DFT results

(0001)-oriented GaN with an otherwise H-terminated surface and one Mg in place of the nearest top atom of the same kind that is not bound to the reacting site, reaction CH3* + H* → CH4(g) (recombinative desorption) at two neighbouring top atoms (Ga-CH3 and Ga-H), 0.75 ML H coverage, 1.05 nm² surface cell by r2SCAN+rVV10 (remark: not checked against measurements; the surface rearranged as it relaxed) => E_des of the gaseous product 0.32 eV